Simulation summary

According to DFT (r2SCAN), ordered AlP0.5As0.5 (Ima2, No. 46) has a calculated Eg of 1.62 eV.
At the PBE+D4 level, zinc silicon nitride (P-6m2, No. 187) (at p = 6 GPa) shows a calculated Eg of 0.00 eV.